DFT results

ZnBeSe2 [Pmc21], carriers: holes by a model fitted to full electron-phonon transport (PBEsol, on bands fitted to HSE06's, with spin-orbit coupling) → best power factor with holes, as a mean over directions, by a model fitted to full matrix elements 6.6 μW/(cm K²)